PBEsol run on ZrTi3N4 (C2/m) finished: minimum interatomic distance = 2.059 Å
PBE run on Ag4CGeS6 (Cm, #8) finished: minimum interatomic distance = 1.711 Å
PBE run on nickel monoxide (NiO) (Fm-3m, #225), (110) surface plane, 4.5 Å thin film (remark: not the ground state) finished: minimum interatomic distance = 1.940 Å
PBE run on BaCdFSb (P4/nmm, #129), (100) surface plane, 9.3 Å thin film (remark: doubtful) finished: minimum interatomic distance = 2.532 Å
PBE run on NiZnAl2 intermetallic (P21/m, #11) finished: minimum interatomic distance = 2.427 Å
PBEsol run on Na2CuF4 (sodium copper fluoride) (P21/c, #14) finished: minimum interatomic distance = 1.902 Å
PBEsol run on AlAs3Ga2In3P3 (Cm, #8) finished: minimum interatomic distance = 2.438 Å
PBEsol run on Y2Al3SnSi (yttrium aluminum tin silicide) (Cm, #8) finished: minimum interatomic distance = 2.604 Å
PBEsol run on Au6Ag intermetallic (C2/m, #12) finished: minimum interatomic distance = 2.862 Å
PBEsol run on Hf2Zr3N5 (hafnium zirconium nitride) (C2/m, #12) finished: minimum interatomic distance = 2.233 Å
PBEsol run on BiSbSeTe2 (Cm, #8) finished: minimum interatomic distance = 2.747 Å
PBEsol run on Ru2S2SeSn (Pc, #7) finished: minimum interatomic distance = 2.255 Å